Calculated properties

fluorinated alpha-Al$_2$O$_3$(0001), 10.2 F/nm², reaction Al* + F* + Al(CH3)3(g) → Al(CH3)* + AlF(CH3)2(g) at a top Al atom (originally bonded to 3 F and 3 O), 1.37 nm² supercell with the surface rebuilt / HSE06-D3(BJ)//r²SCAN+rVV10 (remark: not checked against measurements; a state may be metastable; the surface has many rebuilt forms, and lower ones may exist) / reaction energy of the ligand's uptake -0.27 eV
Al(CH$_3$)$_3$(ads) on CH$_3$-precovered Rh(111) with a CH$_3$ areal density of 7.0 × 10^14 cm⁻², in-plane cell area 1.01 nm² / optB88-vdW//rev-vdW-DF2 (remark: a rough estimate, and no saddle; the path's top lies elsewhere) / energy to press the molecule through the layer, relative to the gas 0.06 eV
F adsorbed on free-standing single-layer 2H-WS$_2$ with 2% biaxial compressive strain / rev-vdW-DF2 / most stable charge with Fermi level in mid gap -1 e
CFO* dissociation to CO* + F* at the (100) surface of iridium / rev-vdW-DF2 / C-F distance in the transition state (breaking bond) 1.46 Å / magnitude of the transition state's imaginary frequency (rigid slab) 53 cm-1 / net Bader charge on the adsorbate in the transition state -0.37 e / zero-point correction to the forward barrier -0.03 eV
ferroelectric orthorhombic hafnium(IV) oxide, complex of oxygen-site carbon and hafnium-site silicon, charge +4, at a 4-fold site of O, C1 symmetry, local vibrational mode: the 3rd highest of 5 / RPBE at r²SCAN's lattice (remark: its lab check passed, but had no case like this) / harmonic wavenumber 888 cm-1
OH/NH-terminated β-Si$_3$N$_4$(0001) (6.0 OH/nm², 6.0 NH/nm²), etch step (*N)2(*NH)SiF + HCl(g) → (*N)(*NH)SiClF + *NH (HCl breaking the Si-N back bond (to *N)), simulation cell of 1.50 nm² / HSE06-D3(BJ)//r²SCAN+rVV10 with a CCSD(T) cluster correction (remark: r2SCAN+rVV10 missed its lab check on barriers; the surface is metastable, as it has a lower form) / activation barrier (from the adsorbed state) 1.79 eV
step BH$_3$* + F* → BH$_2$* + HF* on Ru(0001) with a preadsorbed F coverage of 11.8 nm⁻², in-plane cell area 1.02 nm² / harmonic transition-state theory on r²SCAN+rVV10//rev-vdW-DF2 (remark: the same calculation in rev-vdW-DF2 missed its lab check on clean surfaces' barriers; an adsorbed state may be short-lived; only an estimate, as no saddle converged) / log10 of the backward rate constant in s⁻¹ (300 °C, per site at unit coverages) -3.5
alpha-quartz silicon(IV) oxide, complex of silicon-site boron and copper at an interstitial site, total magnetic moment 1 μB for q = -1 and 0 μB for q = -2, metastable configuration at q = -2 / DD-r²SCAN + one-dimensional multiphonon theory with HSE06 coupling (remark: one charge is never the lowest (negative U); the repulsion is overstated; such values missed their lab check badly, and real capture can be far faster) / direct multiphonon capture cross-section at 300 K (electron capture at charge -1) 2.3e-18 cm²
In-Ga-Zn oxide (amorphous, 1:3:6 metal atomic ratio), O atom (bonded to 1 In, 1 Ga and 2 Zn at 1.86 to 2.18 Å), sample 7, generated by quenching, no defect introduced / LAK on r²SCAN geometries (remark: such values missed their lab check; a learned potential made the glass) / quadrupole coupling C_Q of ¹⁷O 2.48 MHz
a-HfO$_2$/a-InGaZnO$_4$ stack, O atom (bonded to 1 H at 0.98 Å and 2 Ga at 1.86 to 1.90 Å; bonded to the added H; 4.2 Å into the amorphous InGaZnO4 from the interface) at a Ga vacancy with added 2 H (charge +2; spin moment 1 μB; 2.3 Å into the amorphous InGaZnO4 from the interface) in a stack / HSE06 ΔSCF (remark: atoms' shifts narrowly missed their lab check; one small model of the interface; the mean of any spin-split line; includes a wider rearrangement of the stack; atoms move off their sites) / core-level O 1s binding-energy shift (relative to the same atom without the defect) 1.67 eV
hexagonal lanthanum sesquioxide, lanthanum-site bismuth, total magnetization (μB): 1 for q = +1, 0 for q = 0 / HISS (remark: one charge is never the lowest (negative U); the host also self-traps holes; such values missed their lab check) / vertical emission energy if radiative (hole capture at charge 0) 0.33 eV / vertical photoionization energy (hole release from charge +1) 2.37 eV
amorphous In-Ga-Zn oxide (In:Ga:Zn = 1:4:1), O atom (bonded to 3 Ga; 3.13 Å from the defect) at an O vacancy holding one H (charge -1; as H on metal; the missing O was bonded to 2 Ga and 1 Zn; nearest metals Ga at 1.3 Å, Ga at 1.7 Å, Zn at 2.1 Å, Ga at 3.0 Å and Ga at 3.5 Å) / r²SCAN (remark: not checked against measurements; a learned potential made the glass; metals trap two of the electrons, and in HSE06 such forms are almost never as stable as charge +1; without the cell's charged background, about 0.2 eV higher per unit of positive charge; with the core hole its sign may differ) / initial-state O 1s binding-energy shift (relative to its element's mean in the defect-free film) 0.59 eV / initial-state O 1s binding-energy shift (relative to the same atom without the defect) -0.12 eV
amorphous Ga$_2$O$_3$, metal atom (of those within 4 Å) whose 1s level changes most at interstitial H (charge +1) / LAK on r²SCAN geometries (remark: such values missed their lab check; a learned potential made the glass; some sites include a lasting rearrangement of the glass) / size of the quadrupole coupling C_Q of ⁷¹Ga (mean over 31 sites where that is Ga) 17.8 MHz / size of the quadrupole coupling C_Q of ⁷¹Ga (lowest of 31 sites where that is Ga) 5.9 MHz / size of the quadrupole coupling C_Q of ⁷¹Ga (highest of 31 sites where that is Ga) 32.3 MHz / scatter (1σ) of the size of the quadrupole coupling C_Q of ⁷¹Ga (over 31 sites where that is Ga) 7.2 MHz / size of the quadrupole coupling C_Q of ⁷¹Ga (mean over the 14 sites where it's bonded to 4 O) 21.2 MHz / size of the quadrupole coupling C_Q of ⁷¹Ga (mean over the 14 sites where it's bonded to 5 O) 15.9 MHz
indium gallium oxide (amorphous, 1 In per 2 Ga), O atom (bonded to 2 In and 1 Ga; 3.79 Å from the defect) at an O vacancy holding one H (charge +1; as H on metal; the missing O was bonded to 3 Ga; nearest metals Ga at 1.6 Å, Ga at 2.8 Å, Ga at 2.9 Å, In at 3.1 Å and Ga at 3.5 Å) / HSE06 on r²SCAN geometries (remark: such values missed their lab check; a learned potential made the glass) / quadrupole coupling C_Q of ¹⁷O 5.89 MHz
SiH$_2$I$_2$* scission to SiHI$_2$* + H* on Si-terminated PtSi (011) (axis convention b < a < c) precovered by 15.8 Si nm⁻², in-plane cell area 1.58 nm² / r²SCAN+rVV10//rev-vdW-DF2 (remark: not checked against measurements; the surface itself rearranges; the layer rearranges into a lower form than its reference; an adsorbed state may be short-lived; the search may have missed a lower arrangement of the layer) / reaction energy (each species adsorbed separately) -1.23 eV
wet-etch step in which aqueous OH⁻ breaks the Si-N bond of the SiCN cluster model SiF$_3$-NHCH$_3$, 3 added explicit waters, c(etchant) = 1 mol/L, along the associative path / DLPNO-CCSD(T)/CBS//B3LYP-D4 plus ωB97M-V/SMD solvation (remark: this method missed its lab check; the change with temperature is unreliable; ωB97M-V's Si-N barriers are far below those from measured etch rates) / log10 of the Eyring rate per bond in s⁻¹ (80 °C, 1 mol/L of etchant) 5.2
elementary step Si$_2$H$_6$(ads) + Br(ads) → SiH$_3$SiH$_2$(ads) + HBr(ads) on Si-terminated Mo$_3$Si(110) at a precoverage of 7.4 Br nm⁻², in-plane cell area 1.35 nm² / RPBE//rev-vdW-DF2 (remark: the layer rearranges into a higher form than its reference, and a lower one may exist; the barrier may be too low, as DFT didn't follow the whole path) / activation barrier from the separately adsorbed reactants 2.09 eV
amorphous In-Ga oxide (In:Ga = 1:1), H atom (of a hydroxyl; nearest O at 1.016 and 1.54 Å; its O has Ga at 1.81 Å (which has 4 O), Ga at 1.90 Å (4 O)) at interstitial H (charge -1; as a hydroxyl; nearest metals Ga at 2.4 Å, Ga at 2.6 Å, Ga at 2.6 Å, In at 2.7 Å and In at 3.4 Å) / HSE06 on r²SCAN geometries (remark: such values missed their lab check, which had only other elements; a learned potential made the glass; metals trap two of the electrons, and in HSE06 such forms are almost never as stable as charge +1) / quadrupole coupling C_Q of ²H 0.154 MHz / field-gradient asymmetry η 0.17
clean GaN(10$\bar{1}$0) apart from one Si atom occupying the nearest like top-layer site not bonded to the site, reaction H* + H* → H2(g) (recombinative desorption) at two bonded surface atoms (Ga-H and N-H), A = 1.32 nm² per surface cell / transition-state theory on rev-vdW-DF2//r²SCAN+rVV10 (remark: r2SCAN+rVV10 missed its lab check on barriers) / log10 of the rate constant of crossing the barrier in s⁻¹ (700 °C) 1.6 / log10 of the rate constant of crossing the barrier in s⁻¹ (900 °C) 3.6 / log10 of the rate constant of crossing the barrier in s⁻¹ (1100 °C) 5.1
W on Mo's site beside an adatom of H in free-standing monolayer 2H-MoTe2 / dielectric-dependent range-separated hybrid r²SCAN (remark: the same atoms are lower as another defect; such values missed their lab check) / transition level above valence band (+1/0) 1.13 eV / transition level below conduction band (+1/0) 0.77 eV / transition level relative to the vacuum level (+1/0) -4.27 eV / transition level above valence band (0/-1) 1.49 eV / transition level below conduction band (0/-1) 0.41 eV / transition level relative to the vacuum level (0/-1) -3.91 eV
NiAl(110) (clean surface), surface Ni atom (bonded to 6 Al and 4 Ni, and to Nb of the adsorbate; 0.2 Å below the adsorbate-free surface's top heavy atom) beside intact adsorbed NbCl5, surface concentration Γ = 1.08 nm⁻² / r²SCAN on r²SCAN+rVV10 geometries / Bader charge of Ni (ground state) -2.14 e / Bader charge of Ni (with the core hole, counting its charge) -1.44 e
gallium zinc oxide (amorphous, 1 Ga per 2 Zn), O atom (bonded to 1 Ga and 2 Zn at 1.84 to 2.03 Å), sample 6, generated by quenching, no defect introduced / r²SCAN with semicore states (remark: such values missed their lab check; a learned potential made the glass) / quadrupole coupling C_Q of ¹⁷O 3.96 MHz
the transition state of the gas-phase abstraction Cu(iPr-amd) + NH2 → Cu(CH3CH(CH3)NC(CH2)NCH(CH3)CH3) + NH3, doublet path; iPr-amd: N,N'-diisopropylacetamidinate / ωB97X-D3(BJ) / C-H distance (breaking bond) 1.47 Å / C-H Mayer bond order (breaking bond) 0.53 / N-H distance (forming bond) 1.37 Å / N-H Mayer bond order (forming bond) 0.42
reaction Cu(hfac)(cod)* → Cu(cyclo[CH2CH2CHCHCH2CHCHCH])(hfac)* + H* on Al/Cu-terminated θ-CuAl2(101), cod: 1,5-cyclooctadiene, hfac: hexafluoroacetylacetonate / harmonic transition-state theory on RPBE//rev-vdW-DF2 (remark: it probably has a faster way to split; further bonds break past the saddle) / log10 of the forward rate constant in s⁻¹ (200 °C) -0.8 / log10 of the forward rate constant in s⁻¹ (300 °C) 1.6 / log10 of the forward rate constant in s⁻¹ (400 °C) 3.3 / log10 of the reaction probability per collision from the gas (300 °C) -15.5